First-principles data

The reaction O-H* + SiH(NMe2)3 → O-SiH(NMe2)2* + HNMe2 (first ligand exchange) on hydroxylated m-HfO2(001) with 7.6 bridging OH per nm² (lateral cell size 1.06 nm²) was studied in r2SCAN+rVV10 (remark: not checked against measurements), where its adsorption energy before reaction (negative if bound) equals -1.14 eV, its reaction energy (from the separated reactants to the separated products) equals 0.21 eV, its reaction energy (from the separated reactants to the separated products, at the best site found) equals -1.42 eV, its reaction energy (from the separated reactants to the adsorbed products, before desorption) equals -1.12 eV and its desorption energy of the gaseous product equals 1.33 eV.
Within DFT (r2SCAN), an In atom (bonded to 5 O; 3.59 Å from the defect) at an O vacancy (charge 0; the missing O was bonded to 2 Ga and 1 Zn; nearest metals Ga at 1.6 Å, Ga at 1.9 Å, Zn at 2.6 Å, Ga at 3.0 Å and Ga at 3.1 Å) in amorphous In-Ga-Zn oxide (In:Ga:Zn = 1:2:1) (remark: such values missed their lab check, which had only other elements; a learned potential made the glass) is found to have a quadrupole coupling C_Q of ¹¹⁵In of -67 MHz and a field-gradient asymmetry η of 0.89.
Within DFT-PBEsol, Zr segregant at the Ti-terminated Ir(111)/TiN(111) coincidence interface (areal solute density 1/1.02 nm⁻², commensurate 16:13 surface cells, θ = 13.9°, ε(TiN) = 0.8%, 0.8%) (remark: not checked against measurements; an idealized interface, with no sites tried inside the TiN) is found to have a segregation energy from a substitutional site in bulk Ir (negative if bound) (most stable site) of -0.02 eV.
Within hybrid DFT (HSE06), a Sc_{Al} center in corundum (Al2O3) (charge -1, spin 1/2, about C1 symmetry, nucleus: Sc with 6 O at 2.04 to 2.19 Å, part of the defect and with the most spin) (remark: transition-metal guests' couplings missed their lab check; the orbital term is left out, and may be large) is found to have a principal ⁴⁵Sc hyperfine value (smallest in size) of 17.3 MHz, a principal ⁴⁵Sc hyperfine value (middle in size) of -92.3 MHz, a principal ⁴⁵Sc hyperfine value (largest in size) of -111 MHz and a core-polarization part of the isotropic ⁴⁵Sc hyperfine coupling of -146 MHz.
Within rev-vdW-DF2, H atom transfer from adsorbed CH3CCH2 to the Al-terminated NiAl(100) surface, leaving CH2CCH2* (remark: not checked against measurements) is found to have a reaction energy (each species adsorbed separately) of -0.41 eV.
The V_{O}–Cl_{O} complex in wurtzite BeO (No. 186) (in the lowest-lying minimum on its diffusion path) was studied in hybrid DFT (HSE06) (remark: a rival form or path lies close; not checked against measurements), where its lowest principal value of the elastic dipole (positive if it expands the crystal) (charge +1, Fermi level at the valence band top) equals 10.4 eV, its middle principal value of the elastic dipole (positive if it expands the crystal) (charge +1, Fermi level at the valence band top) equals 11.2 eV and its highest principal value of the elastic dipole (positive if it expands the crystal) (charge +1, Fermi level at the valence band top) equals 16.0 eV.
Within transition-state theory on r2SCAN+rVV10, the reaction Si-O + HCl → Si-Cl + H-O of one molecule with one Si-O bond in BSG dielectric containing four boron atoms per 15 silicon atoms (represented by Si30B8O72) (one site selected for low TS energy, d(Si–O) = 1.62 Å, ∠Si–O–B = 136°, attacked Si with 4 O neighbors, leaving O with 1 B and 1 Si) (remark: not checked against measurements; the glass is a bond-switching model; may be several orders of magnitude too high; rough, as the saddle's unstable mode wasn't resolved; no tunnelling or back reaction) is found to have a log10 of the rate constant in s⁻¹ (once the molecule is beside the bond, 25 °C) of -8.0 and a log10 of the rate per bond in s⁻¹ (in equilibrium with the gas at 1 bar, 25 °C) of -9.7.
The reaction O-H* + AsCl3 → O-AsCl2* + HCl (first ligand exchange) on (101)-oriented alpha-cristobalite SiO2 with a silanol number of 4.9 OH/nm2 (all single silanols) (lateral cell size 1.63 nm²) was studied in HSE06-D3(BJ)//r2SCAN+rVV10, where its lowest unoccupied level of the slab (after the step, with any gaseous product gone, relative to vacuum) equals -2.18 eV.
The reaction CH3* + H* → CH4(g) (recombinative desorption) at two neighbouring top atoms (In-CH3 and In-H) on otherwise H-covered InN(0001) (H on three top atoms in four, 1.30 nm² cell) was studied in r2SCAN+rVV10 (remark: not checked against measurements; its electronic state is in doubt), where its reaction energy (to the adsorbed products, before desorption) equals 0.17 eV and its desorption energy of the gaseous product equals 0.27 eV.
Within DFT (r2SCAN), the V_{N}–Be_{Ga} complex in GaN (charge +2, atom: Ga with 3 N at 1.86 to 1.87 Å, 2.3 Å from the defect) is found to have a Bader charge of Ga (ground state) of 1.49 e and a change in the Bader charge of Ga (from the perfect crystal) of -0.12 e.
A Zn atom (bonded to 4 O; 1.78 Å from the defect) at an O vacancy with one H 4.0 Å away (charge +1; as H on metal; the missing O was bonded to 1 In and 2 Zn; the metals nearest to the vacant site are Zn at 1.8 Å, In at 2.2 Å, Zn at 2.3 Å, In at 2.8 Å and Ga at 3.1 Å) in a-InGaZnO4 (cooling rate 270 K/ps) was studied in DFT (r2SCAN) (remark: not checked against measurements; a learned potential made the glass; includes a lasting rearrangement of the glass; without the cell's charged background, about 0.2 eV higher per unit of positive charge; with the core hole its sign may differ), where its initial-state Zn 1s binding-energy shift (relative to its element's mean in the defect-free film) equals 0.45 eV and its initial-state Zn 1s binding-energy shift (relative to the same atom without the defect) equals 0.23 eV.
A surface Zr atom (bonded to 6 O, and to O of the adsorbate; 1.2 Å below the adsorbate-free surface's top heavy atom) beside adsorbed atomic O on hydroxylated monoclinic ZrO2(-111), with 4.5 bridging OH per nm² (coverage 0.75 per nm²) was studied in PBEsol ΔSCF on r2SCAN+rVV10 geometries (remark: its lab check passed, but had no case like this; its calibration, in a metal, may not carry over; a bond of the surface opens; less sure for a transition metal in a compound), where its core-level Zr 3d5/2 binding energy (from the vacuum level of the adsorbate-free surface, calibrated to one measured line) equals 186.26 eV.